First-principles data

At the r2SCAN+rVV10//rev-vdW-DF2 level, N₂H₄* dissociation to NH₂NH* + H* on Cl/Ru(0001) with 5.9 Cl atoms/nm² (A = 1.02 nm²) (remark: the same calculation in rev-vdW-DF2 missed its lab check on clean surfaces' barriers) shows a transition-state energy relative to the adsorbed reactant of 1.28 eV, a reverse activation barrier from the separately adsorbed products of 1.28 eV and a ΔΔE_TS (covered − clean, each vs. gas phase) of 0.23 eV.